First-principles data

compound & symmetry & system & theory & remark & result & lab value \\
\hline
orthorhombic In & Cmce & (001) face, film thickness 7.6 Å & GGA-PBEsol & - & specific surface energy 0.3 J m⁻² & In (I4/mmm): mean surface energy = 0.6 J/m² \\
tetragonal ClOY & P4/nmm & - & PBE0@PBE & - & computed electronic band gap 7.5 eV & - \\
Ga & Cmce & (010) surface, 7.6 Å film & LDA & - & work function φ 4.5 eV & Ga (Cmce): work function = 4.2 eV (metallic) \\
rock-salt HfN & - & (001) face, film thickness 11.2 Å & SevenNet-l3i5 (machine-learned potential) & - & specific surface energy 1.5 J m⁻² & - \\
orthorhombic Br$_2$ClCsSc & Cmmm & neutral Cs vacancy, biaxially strained by +2.25% in the (110) plane, cell of 30 atoms & GGA-PBEsol & - & average nearest-neighbor outward relaxation at the defect site 0.022 Å; maximum host-atom displacement 0.071 Å & - \\
rock-salt CZr & Fm-3m & N substitutional on C, 1 of 16 replaced & GGA-PBE & - & unit cell dimension a 4.703 Å; average distance from the dopant site to its 6 nearest neighbors 2.353 Å; ΔV/V (per-atom volumes) -0.414 % & - \\
α-Si$_2$W & - & (001) face, film thickness 7.8 Å & revPBE & - & work function φ 4.4 eV & Si2W (I4/mmm): work function = 4.7 eV (300 K) \\
trigonal AsBInP & P3m1 & (11-20) face, film thickness 3.7 Å & r²SCAN & - & computed electronic band gap 1.3 eV & - \\
Mo4S3Se5 & P3m1 & P substituting for Se (site 5 of 5), 20% P & r²SCAN & - & computed electronic gap between occupied and empty levels 0.000 eV & - \\
Br$_2$Mn & - & Li substitutional on Mn in a sheet, doped with 25% lithium & GGA-PBE & - & work function φ 6.1 eV & - \\
tetragonal CuLi$_2$S$_4$V & P-42m & Mo substitutional on vanadium, 1 of 4 replaced & GGA-PBE & doubtful: it includes the strain energy of another functional's geometry & ΔE$_{sub}$ 1.6 eV & - \\
rock-salt CGe & - & (001) face, film thickness 4.3 Å & revPBE & doubtful: it includes the strain energy of another functional's geometry & specific surface energy 0.5 J m⁻² & - \\
GaAl2As2P & Cm & (010) surface, 6.0 Å film & HSE06@PBE & - & computed direct band gap 1.338 eV & - \\
Fe & Fm-3m & (110) surface, 12.0 Å film & r²SCAN & doubtful & work function φ 4.4 eV & Fe (phase not stated): work function = 4.5 eV (single crystal, (110) face, stepped surface) \\
Ag3Ge & P-6m2 & - & LDA & - & V/N 16 Å3/atom & - \\
Bi4SeS5 & Pm & - & r2SCAN+D4 & - & CBM effective mass 0.22 m_0 & - \\
L12 Co$_3$Ti & - & (111) face, film thickness 6.1 Å & GGA-PBEsol & - & avg. NN distance r$_{NN}$ 2.476 Å; film thickness t from the outermost nuclear positions 4.041 Å; minimum nearest-neighbour distance 2.473 Å & - \\
CuAu-ordered AlAs$_2$In & - & - & GGA-PBE & - & unit cell dimension a 4.202 Å; c-axis lattice parameter 5.951 Å & - \\
In5P4As & R3m & (11-20) surface, 8.5 Å film & GGA-PBE & - & conduction band minimum below the vacuum level 4.0 eV & - \\
orthorhombic Al$_2$Ga$_2$N$_3$P & Pmm2 & neutral N vacancy (site 2 of 3), 32-atom simulation cell & LDA & - & average nearest-neighbor outward relaxation at the defect site -0.046 Å; maximum host-atom displacement 0.159 Å & - \\
cubic AuSTa$_5$ & F-43m & - & LAK & - & average DOS within approximately ±0.4 eV of the Fermi level 0.480 states/eV per atom & - \\
cubic C$_5$Si$_3$ & P-43m & - & Tersoff (force field) & - & V/N 10 Å3/atom & - \\
monoclinic HfO$_4$Ti & P2/c & (001) face, film thickness 10.1 Å & r²SCAN & - & computed electronic band gap 2.6 eV & HfO4Ti (orthorhombic, Pbcn): optical gap = 3.42 eV (film, as deposited, indirect allowed transition, XPS Hf:Ti 0.48:0.52, optical absorption) \\
GeSi15 & Cm & neutral Si vacancy (site 14 of 15), 48-atom cell & GGA-PBEsol & doubtful & net spin magnetic moment per cell 0.250 Bohr magnetons; largest local magnetic moment (spin contribution) 0.055 Bohr magnetons & - \\